First-principles data

We ran HSE06-D3//r2SCAN+rVV10 on the SiH$_{2}$I$_{2}$/α-Al$_{2}$O$_{3}$(0001) adsorption system, bare surface (coverage 0.73 × 10¹⁴ cm⁻², molecular state) (remark: not checked against measurements; at best metastable, as a reacted form is lower in r2SCAN+rVV10) and found that its ΔE$_{ads}$ (negative means binding) is -1.67 eV.

We ran HSE06-D3//r2SCAN+rVV10 on SiMe3(NHSiMe3) adsorbed on amorphous InGaZnO4 with 6.9 OH per nm² (coverage 0.86 × 10¹⁴ cm⁻², molecular state) (remark: not checked against measurements; one small patch, and a learned potential made the glass; the surface is metastable, as it has a lower form) and found that its ΔE$_{ads}$ (negative means binding) is -1.47 eV.

We ran rev-vdW-DF2 on PF$_{3}$ on Al-precovered (7.4 nm⁻²), Al-terminated RuAl(100) (A = 1.07 nm²) (remark: this method missed its lab check on clean surfaces) and found that its binding energy to the surface (negative if bound) is -0.63 eV.

We ran rev-vdW-DF2 on clean C54-TiSi$_{2}$(001) with adsorbed AsH$_{3}$ (coverage 0.64 × 10¹⁴ cm⁻², molecular state) (remark: not checked against measurements; the thin slab distorts; the surface is metastable, as it has a lower form; at best metastable, as a reacted form is lower in r2SCAN+rVV10) and found that its ΔE$_{ads}$ (negative means binding) is -0.91 eV.

We ran RPBE-D3//r2SCAN+rVV10 on octafluorocyclobutane adsorbed on bare Cu2O(111) (coverage 0.81 × 10¹⁴ cm⁻², molecular state) (remark: not checked against measurements; the surface is metastable, as it has a lower form) and found that its ΔE$_{ads}$ (negative means binding) is -0.26 eV.

We ran HSE06-D3//r2SCAN+rVV10 on Hf(OtBu)4 adsorbed on amorphous Si3N4 with 4.3 NH2 and 4.3 NH per nm² (coverage 0.43 × 10¹⁴ cm⁻², molecular state) (remark: not checked against measurements; one small patch, and a learned potential made the glass; the surface is metastable, as it has a lower form) and found that its ΔE$_{ads}$ (negative means binding) is -1.25 eV.

We ran r2SCAN+rVV10 on atomic H adsorbed on bare GaN(10-10) (coverage 1.01 per nm²) (remark: not checked against measurements) and found that its ΔE$_{ads}$ (negative means binding) is -3.08 eV and its adsorption energy relative to ½ H$_{2}$ is -0.75 eV.

We ran RPBE-D3//r2SCAN+rVV10 on Sn(NMe2)4 adsorbed on a free sheet of graphene (coverage 0.77 × 10¹⁴ cm⁻², molecular state) (remark: not checked against measurements) and found that its ΔE$_{ads}$ (negative means binding) is -0.67 eV.